First-principles data

[optB86b-vdW] NbZr₃C₂N₂ (space group R3̄m, No. 166): electronic density of states near the Fermi level (within about 0.4 eV) = 0.317 states/eV per atom
[DFT-r2SCAN] (110) NaPSe₃ surface (space group C2/m, No. 12), film 12.0 angstroms in thickness: VBM depth below vacuum = 5.69 eV